| compound | space group | system | theory | volume [Å³ per atom] |
|---|---|---|---|---|
| TaNb₂SiC₄ | P3m1, No. 156 | P3m1 chemical order, 10% hetero-pairs | DFT (PBEsol) | 13 |
| NiAgAl₂ | Fm3̄m, No. 225 | - | GAM | 14 |